Relaxed structures from a DFT study of the gas-phase silylation ScCl3 + SiH2Cl2 → Sc(SiHCl2)Cl2 + HCl

They can include metastable forms and fragments. Learned potentials proposed many of the starting structures.

A free molecule (4 Cl, 1 H, 1 Sc and 1 Si atoms, singlet), relaxed in ωB97X-D3(BJ):
7
pbc="F F F"
Sc -0.001 -0.767 0.268
Cl -0.464 -2.82 -0.576
Cl 0.629 -0.865 2.453
Cl -1.824 0.665 -0.612
Si 0.008 2.018 -0.693
H 0.353 1.43 0.692
Cl 1.299 0.339 -1.532
